- orthorhombic Ni7RuSi12 (C222): PBEsol (remark: doubtful: the cell and its end members may not have kept one structure) excess enthalpy over a mechanical mixture of P-4c2 Ru2Si3 and P-4c2 Ni2Si3 29.39 meV per atom